First-principles data

Zr-In-Ga compound ZrIn<sub>2</sub>Ga (space group P4/mmm) / PBEsol / volume 20 Å³ per atom
RbBi2 (space group Fd-3m), on the lattice of CsBi2 / PBEsol (remark: doubtful) / density of states within about 0.2 eV of the Fermi level 0.677 states/eV per atom
SrEuCu<sub>2</sub>As<sub>2</sub> (strontium europium copper arsenide) (space group P-3m1) / PBEsol / density 6.860 g/cm³ / mean distance to the nearest neighbour 2.661 Å / lattice constant a 4.170 Å / lattice constant c 8.303 Å / mean distance from the Eu site to its 12 nearest neighbours 3.118 Å
Sr<sub>3</sub>STe<sub>2</sub> (space group I4/mmm) / HSE06 / calculated smallest direct gap 2.664 eV / hole mass (harmonic mean over directions) 0.373 m_e
AlAsO<sub>4</sub> (space group Cmmm) / HSE12 / calculated band gap 4.1 eV
Ca2Pt3Sn (space group R-3m) / PBEsol / density of states within about 0.2 eV of the Fermi level 0.472 states/eV per atom / shear modulus (Hill average) 52.35 GPa / Young's modulus (Hill average) 137.7 GPa / elastic constant C11 208.1 GPa / elastic constant C12 69.62 GPa / elastic constant C13 84.85 GPa
RbSnH<sub>2</sub> (rubidium tin hydride) (space group C2) / N12-SX / calculated smallest direct gap 2.565 eV
Y-Pd-Ag compound Y<sub>2</sub>PdAg (space group P4/mmm), -1% biaxial strain in the (110) plane / HSE06 / calculated band gap 0.0 eV
LuScCu<sub>2</sub>O<sub>2</sub>Te<sub>2</sub> (space group P4mm) / HSE06 / calculated smallest direct gap 2.012 eV
Bi<sub>4</sub>O<sub>7</sub> (bismuth oxide) (space group P-1), -3% biaxial strain in the (100) plane / r2SCAN+D4 / mean electronic relative permittivity 6.262 / long-wavelength refractive index (mean over directions) 2.502
Cd-Pd-Cu compound CdPd<sub>2</sub>Cu (space group Fm-3m) / r2SCAN (remark: without LO-TO splitting) / top optical phonon 192 cm⁻¹
MgMoN2 (space group P63/mmc), -4.5% biaxial strain in the (10-10) plane / PBEsol / energy relative to the unstrained cell 79.58 meV/atom / mean in-plane stress, positive in tension -31.43 GPa
ordered AlP<sub>0.4</sub>Sb<sub>0.4</sub>As<sub>0.2</sub> (space group P1) / r2SCAN / volume 24 Å³ per atom
MgB<sub>2</sub>GeO<sub>6</sub> (space group R-3) / HISS / calculated band gap 7.6 eV
In<sub>2</sub>STe<sub>2</sub> (space group Imm2) / HSE06 / calculated smallest direct gap 1.912 eV
AlScCu₂Se₄ (space group I-42m), (001) plane strained biaxially by +1% / r2SCAN+D3(BJ)+SOC / volume 23 Å³ per atom